Simulation summary

Calculations on interstitial hydrogen in amorphous indium gallium zinc oxide (In:Ga:Zn = 3:1:1) (168-atom supercell, sample 2) with HISS + transition-state theory with r2SCAN prefactors (remark: a learned potential made the glass; the activation energy is too high, to judge by measurements) yield a lg(D / cm² s⁻¹) at 100 °C for q = +1 of -19.2 and a lg(D / cm² s⁻¹) at 200 °C for q = +1 of -15.4.